With HISS, we obtain for monoclinic Ba₂ScNbO₆ (C2/m, #12) (on the lattice of Sr2ScNbO6) a theoretical energy band gap of 5.12 eV.
With r2SCAN-L, we obtain for trigonal MgZn₂S₃ (P3m1, #156) (at 2 GPa) an atomic volume of 20.0 Å³ per atom.
Calculations on rhombohedral ordered Ba₀.₅Ca₀.₅Te (R3m, #160) with r2SCAN (remark: without LO-TO splitting) yield a top zone-centre optical mode of 194 cm-1.
Calculations on rhombohedral CdCN₂ (R3̄m, #166) with PBEsol yield a total (electronic + ionic) dielectric constant of 12.2.
Calculations on rhombohedral ordered Mg₀.₅Cd₀.₅O (R3m, #160) with HSE06 yield a theoretical smallest valence-to-conduction band gap at the same k-point of 2.173 eV.
Calculations on trigonal Nb₄Ta₃Mo₂ (P3̄m1, #164) (on the lattice of Nb4W3Mo2) with HISS yield a DOS near E_F (about ±0.2 eV) of 0.794 states/eV per atom.
Calculations on triclinic HfSnPtSe₅S (P1, #1) with BEEF-vdW (remark: doubtful) yield a harmonic average of the effective mass of holes over crystal directions of 0.494 m_0.
Calculations on SrGeP2O8 (C2/m) (+1% uniaxial strain along [010], other dimensions held) with PBEsol yield a frequency of the lowest Γ-point optical mode (negative values denote imaginary frequencies) of 35.93 cm-1, an average electronic part of the relative permittivity of 3.016 and an isotropically averaged refractive index n(λ → ∞) of 1.737.
Calculations on monoclinic AgHTe (P2₁/m, #11) (on the lattice of NaHTe) with PBEsol yield a theoretical energy band gap of 0.15 eV.
With r2SCAN+rVV10, we obtain for cubic Ti₂WPt (Fm3̄m, #225) (remark: doubtful) a DOS near E_F (about ±0.2 eV) of 0.235 states/eV per atom.
With MACE-MPA-0 (machine-learned potential), we obtain for RuCuAl4 (R-3m) a Voigt–Reuss–Hill shear modulus of 39.32 GPa, a Hill Young's modulus E_H of 104.4 GPa, a C11 of 155.9 GPa, a C12 of 72.38 GPa, a C13 of 68.34 GPa and a C33 of 179.8 GPa.
Calculations on tetragonal Cu₂Co₂PtNi (P4/mmm, #123) with PBEsol yield a frequency of the lowest Γ-point optical mode (negative values denote imaginary frequencies) of 88.91 cm-1.
Calculations on tetragonal YHfIr₂ (P4/mmm, #123) with PBEsol yield an atomic volume of 18.3 Å³ per atom.
With HSE06, we obtain for monoclinic BaPdTe₂O₆ (C2/c, #15) a theoretical smallest valence-to-conduction band gap at the same k-point of 3.509 eV.
Calculations on hexagonal Sn₂PbSi (P6̄m2, #187) (-1% uniaxial strain along [0001]) with r2SCAN yield a DOS near E_F (about ±0.2 eV) of 0.161 states/eV per atom, a strain energy per atom of 0.748 meV per atom and a σ_uniaxial (tensile > 0) of -0.836 GPa.
With PBEsol, we obtain for AgNi7 (P4/mmm) (on the lattice of AgCu7) a frequency of the lowest Γ-point optical mode (negative values denote imaginary frequencies) of 68.65 cm-1.
Calculations on WGe2 (I4/mmm) (+1.5% uniaxial strain along [100]) with PET-OMAD-S (machine-learned potential) (remark: without LO-TO splitting) yield a top zone-centre optical mode of 259 cm-1.
Calculations on TaNi2Ga (Fm-3m) (on the lattice of HfNi2Ga) with LDA+SOC yield a DOS near E_F (about ±0.2 eV) of 0.594 states/eV per atom, an average electron speed at the Fermi level of 3.475 10⁵ m/s and a largest local spin magnetic moment μ_spin of 0.000 Bohr magnetons.
Calculations on orthorhombic Ag₈CuNi (Cmmm, #65) (-3% biaxial strain in the (001) plane) with PET-OMAD-S (machine-learned potential) (remark: without LO-TO splitting) yield a top zone-centre optical mode of 223 cm-1.
With r2SCAN, we obtain for tetragonal NbMo₂Pt (P4₂/mmc, #131) a DOS near E_F (about ±0.2 eV) of 1.094 states/eV per atom.
With r2SCAN, we obtain for tetragonal HfZrIn (P4/nmm, #129) an atomic volume of 23.1 Å³ per atom.
With sX-LDA, we obtain for Au2Si (Fm-3m) a DOS near E_F (about ±0.2 eV) of 0.316 states/eV per atom and an average electron speed at the Fermi level of 13.27 10⁵ m/s.
Calculations on monoclinic Ta₂Nb₂Pt (Cm, #8) (+2.4% uniaxial strain along [010]) with r2SCAN yield a length of lattice vector a of 10.02 Å, a unit-cell parameter b of 3.482 Å, a unit-cell parameter c of 7.085 Å, a crystallographic density D_x of 14.10 g/cm³, a mean NN distance of 2.817 Å and a min. Pt–1NN distance of 2.842 Å.
Calculations on rhombohedral Cs₃AsS₃ (R3m, #160) with r2SCAN+D4 yield an enthalpy of formation of -1.13 eV per atom.
With PBEsol, we obtain for orthorhombic CaZn₂O₃ (Immm, #71) an electron band mass of 0.27 m_0.
Calculations on trigonal In₂GaNSb₂ (P3m1, #156) with PBEsol yield an enthalpy of formation of 0.20 eV per atom.
With HSE06, we obtain for monoclinic Sc₂AlN₃ (C2/m, #12) (+0.75% shear strain between [010] and [100]) a mean NN distance of 2.107 Å, a min. Al–1NN distance of 2.062 Å and a largest Al–ligand distance in the first coordination shell of 2.210 Å.
Calculations on orthorhombic RbAuSeS (Pmc2₁, #26) with SevenNet-l3i5 (machine-learned potential) yield a polycrystalline transverse sound velocity of 1.094 km s⁻¹ and a Debye temperature Θ_D from the average sound velocity of 119.1 K.
With PET-OMAD-S+D3(BJ) (machine-learned potential), we obtain for trigonal ordered Mg₀.₂₅Cd₀.₂₅Hg₀.₅Se (P3m1, #156) a C44 of 9.75 GPa, an isotropic Poisson ratio (VRH) of 0.403, a speed of sound (longitudinal, polycrystalline) of 3.226 km s⁻¹, a polycrystalline transverse sound velocity of 1.301 km s⁻¹ and a Debye temperature Θ_D from the average sound velocity of 146.1 K.
With r2SCAN, we obtain for cubic Ga₂Ge₂O₇ (Fd3̄m, #227) an enthalpy of formation of -1.70 eV per atom.
With LDA, we obtain for rhombohedral ordered In₁.₅Al₀.₅Se₃ (R3, #146) (-0.75% biaxial strain in the (0001) plane) a theoretical energy band gap of 0.00 eV.
Calculations on monoclinic NaAgO₂ (C2/c, #15) with PBEsol yield a total (electronic + ionic) dielectric constant of 7.7.